r2SCAN+rVV10 gives P6/mmm YSi2(10-10) on Pca21 CoAsS(010) (remark: this method failed a lab check: work of separation) a work of separation W_sep of 1.68 J/m². r2SCAN+rVV10 predicts that Pnma GeSe(001) on top of Pa-3 SrN2O6(110) has a work of separation W_sep of 0.25 J/m², a shortest distance across the interface of 3.05 angstrom and an interfacial dipole shift of -0.57 eV. r2SCAN+rVV10 gives P6/mmm NbAu2(10-10) on top of P63/mmc Ta2GaC(0001) a work of separation W_sep of 5.08 J/m², a shortest distance across the interface of 2.76 angstrom and a contact potential difference (CPD) of -0.93 eV. r2SCAN+rVV10 predicts that P-6m2 TaN(10-10) on top of P42/mnm MgF2(100) (remark: this method failed a lab check: work of separation) has a work of separation W_sep of 0.39 J/m². r2SCAN+rVV10 predicts that P212121 Ag2GeO3(011) on top of F-43m BN(110) has a work of separation W_sep of 1.31 J/m², a shortest distance across the interface of 1.51 angstrom and an interfacial dipole shift of -2.53 eV. r2SCAN+rVV10 gives Pm-3m LiTl(111) on I4mm Pb2ZrTiO6(110) [perovskite (100)] (remark: this method failed a lab check: work of separation) a work of separation W_sep of 1.28 J/m². r2SCAN+rVV10 gives I41/a CaWO4(001) on top of P21/m HfSe3(001) a work of separation W_sep of 0.31 J/m², a shortest distance across the interface of 3.14 angstrom and an interfacial dipole shift of 0.36 eV. r2SCAN+rVV10 predicts that Ni(001) on ThO2(110) (fluorite structure) (remark: this method failed a lab check: a work of adhesion's change between two substrates) has a work of separation W_sep of 1.41 J/m², a work of adhesion (lesser of the work of separation and twice the metal surface energy) of 1.41 J/m² and a contact angle θ of 121 °. Experimentally, Ni on ThO2 has a work of adhesion of 1.1 J/m² (1473 K, solid metal, equilibrium particle profile). r2SCAN+rVV10 gives P21/c La2SiO5(100) on top of Cmcm La3TaO7(110) a work of separation W_sep of 1.94 J/m², a shortest distance across the interface of 2.30 angstrom and an interfacial dipole shift of 0.89 eV. r2SCAN+rVV10 gives Cmcm Hf3AlN(001) on top of Pm-3m ScPd3(111) a work of separation W_sep of 3.68 J/m², a shortest distance across the interface of 2.38 angstrom and a contact potential difference (CPD) of -0.54 eV. r2SCAN+rVV10 gives Pm-3m PrHg(100) on top of P42/mnm GeO2(100) (remark: this method failed a lab check: work of separation) a work of separation W_sep of 3.37 J/m². r2SCAN+rVV10 predicts that an Au(111)/FeSi-type RhSi(001) stack has a work of separation W_sep of 2.23 J/m², a work of adhesion (lesser of the work of separation and twice the metal surface energy) of 2.23 J/m², a contact angle θ of 35 ° and a vertical distance across the interface of 2.08 angstrom. r2SCAN+rVV10 predicts that C2/m BaBiO3(111) on I-42d CuAlTe2(110) has a work of separation W_sep of 1.44 J/m², a shortest distance across the interface of 1.71 angstrom and an interfacial dipole shift of -0.49 eV. r2SCAN+rVV10 predicts that R3m BaTiO3(11-20) on top of Pm-3m PbTiO3(110) has a work of separation W_sep of 2.83 J/m², a shortest distance across the interface of 2.07 angstrom and an interfacial dipole shift of 0.41 eV. r2SCAN+rVV10 predicts that a Cu3Au(111)/rock salt-type HfN(110) stack has a work of separation W_sep of 3.16 J/m², a work of adhesion (lesser of the work of separation and twice the metal surface energy) of 3.16 J/m², a contact angle θ of 20 ° and a vertical distance across the interface of 2.10 angstrom. r2SCAN+rVV10 predicts that P2/c Lu2WO6(100) on top of Pa-3 FeS2(100) has a work of separation W_sep of 0.99 J/m², a shortest distance across the interface of 1.97 angstrom and an interfacial dipole shift of -0.67 eV. r2SCAN+rVV10 predicts that a Re(0001)/SrO-terminated cubic perovskite-type SrTiO3(001) stack (remark: the interface didn't stay intact; this method failed a lab check: a work of adhesion's change between two substrates) has a work of separation W_sep of 1.11 J/m², a work of adhesion (lesser of the work of separation and twice the metal surface energy) of 1.11 J/m² and a contact angle θ of 131 °. r2SCAN+rVV10 gives Cmce Ga(001) on top of R-3m PtCoO2(0001) a work of separation W_sep of 4.95 J/m², a shortest distance across the interface of 2.43 angstrom and a contact potential difference (CPD) of -1.04 eV. r2SCAN+rVV10 gives Pm-3m BaMoO3(110) on top of I-42d CdSnP2(110) (remark: this method failed a lab check: work of separation) a work of separation W_sep of 1.28 J/m². r2SCAN+rVV10 gives P-6m2 GaSe(0001) on C2/c Y2SiO5(20-1) a work of separation W_sep of 0.39 J/m², a shortest distance across the interface of 2.88 angstrom and an interfacial dipole shift of -0.23 eV. r2SCAN+rVV10 predicts that a CoAl(110)/β-YF3-type YF3(001) stack (remark: this method failed a lab check: a work of adhesion's change between two substrates) has a work of separation W_sep of 0.69 J/m², a work of adhesion (lesser of the work of separation and twice the metal surface energy) of 0.69 J/m² and a contact angle θ of 138 °. r2SCAN+rVV10 predicts that P63/mmc Co(0001) on top of P3121 Se(10-10) (remark: this method failed a lab check: work of separation) has a work of separation W_sep of 2.47 J/m². r2SCAN+rVV10 predicts that P42/mnm TiO2(110) on top of I4/mcm TlInTe2(211) has a work of separation W_sep of 0.44 J/m², a shortest distance across the interface of 2.24 angstrom and an interfacial dipole shift of 0.09 eV. r2SCAN+rVV10 gives Fm-3m Pd(111) on top of P63/mmc Sr(0001) a work of separation W_sep of 2.97 J/m², a shortest distance across the interface of 2.61 angstrom and a contact potential difference (CPD) of 2.47 eV. r2SCAN+rVV10 predicts that a Sn(100)/C40-type TaSi2(10−11) stack has a work of separation W_sep of 1.73 J/m², a work of adhesion (lesser of the work of separation and twice the metal surface energy) of 1.19 J/m², a contact angle θ of 0 ° and a vertical distance across the interface of 1.77 angstrom. r2SCAN+rVV10 gives P63/mmc MgMoN2(10-12) on top of I-42d CdSnP2(100) a work of separation W_sep of 1.67 J/m², a shortest distance across the interface of 1.67 angstrom and an interfacial dipole shift of -0.36 eV. r2SCAN+rVV10 gives Pnma PtSi(100) on top of Pmc21 ScAlN2(100) [wurtzite (11-20)] (remark: this method failed a lab check: work of separation) a work of separation W_sep of 3.01 J/m². r2SCAN+rVV10 predicts that a Mo(110)/rutile-type IrO2(100) stack (remark: this method failed its lab check) has a work of separation W_sep of 4.63 J/m², a work of adhesion (lesser of the work of separation and twice the metal surface energy) of 4.63 J/m² and a contact angle θ of 68 °. r2SCAN+rVV10 predicts that Pm-3m SrZrO3(110) on top of Ibam SiS2(010) has a work of separation W_sep of 0.29 J/m², a shortest distance across the interface of 2.94 angstrom and an interfacial dipole shift of 0.50 eV. r2SCAN+rVV10 predicts that P63/mmc Ru2B3(10-10) on top of I41/amd HfSiO4(100) (remark: this method failed a lab check: work of separation) has a work of separation W_sep of 1.31 J/m². r2SCAN+rVV10 gives P4/mmm TiAl(001) on Pa-3 RuSe2(100) (remark: this method failed a lab check: work of separation) a work of separation W_sep of 3.44 J/m². r2SCAN+rVV10 predicts that P21/c Co2Al9(101) on top of Fm-3m Li2O(111) (remark: this method failed a lab check: work of separation) has a work of separation W_sep of 0.93 J/m².